compound; method; remark; ΔE_rxn (species adsorbed separately) [eV]
CHNH2(a) → CHNH(a) + H(a) on NiSi(111)-Ni/Si; r2SCAN+rVV10//rev-vdW-DF2; not checked against measurements; -0.37